Simulation summary

When an extra F atom in amorphous TiN (mean over cells, at the highest saddle of the easiest endless path) is calculated with r2SCAN meta-GGA (remark: a learned potential made the glass), the distance from F to the nearest host atom is 1.98 Å and the coordination number of F is 4.
We ran r2SCAN meta-GGA on an additional F atom in a-Ru50Ta50 (mean over cells, at the highest saddle of the easiest endless path) (remark: a learned potential made the glass) and found that its distance from F to the nearest host atom is 2.08 Å and its coordination number of F is 4.